Task: estimate the RPBE result for Au self-diffusion along the Σ11 (113)[1-10] symmetric tilt grain boundary in fcc Au (remark: the same calculation in r2SCAN missed its lab check).
Answer: migration barrier of the Au vacancy (along [1-10]) 0.14 eV and migration barrier of the Au vacancy (along [33-2]) 0.40 eV